First-principles data

crystal & space group & system & method & remark & result \\
\hline
cubic neodymium phosphide & No. 225 & La incorporated on the Nd sublattice (La_Nd), 1 in every 16 substituted & DFT (PBEsol) & - & theoretical gap between filled and empty levels 0.000 eV \\
rhombohedral Al2NP(11-20) & No. 160 & thickness t = 6.9 Å & LAK & doubtful: it includes the strain energy of another functional's geometry & surface energy 0.5 J/m2 \\
monoclinic Hf2TeSe7 & No. 6 & - & DFT (PBEsol) & - & formation energy -0.8 eV/atom \\
tetragonal MgRh2NiN & No. 123 & Mn incorporated on the Ni sublattice (Mn_Ni), 1 in every 6 substituted & DFT (PBEsol) & - & substitution energy -0.4 eV \\
Ba4Si3Ge9 & Cm & - & DFT (PBEsol) & - & density 5.854 g/cm³; mean distance to the nearest neighbour 2.721 Å; lattice constant a 10.69 Å; lattice constant b 10.71 Å; lattice constant c 8.313 Å; β of the conventional cell 129.9 ° \\
UReB4 & Cmmm & - & r2SCAN+SOC & doubtful: it includes the strain energy of another functional's geometry & formation energy -0.6 eV/atom \\
cubic ZrBi & No. 198 & neutral N in an interstitial position (N_i), 32-atom cell, Zr-rich growth conditions & HSE06 hybrid DFT & doubtful: it includes the strain energy of another functional's geometry & formation energy -0.6 eV \\
hexagonal Ru3Ni & No. 187 & - & r2SCAN meta-GGA & - & lattice constant a 2.678 Å; lattice constant c 8.298 Å \\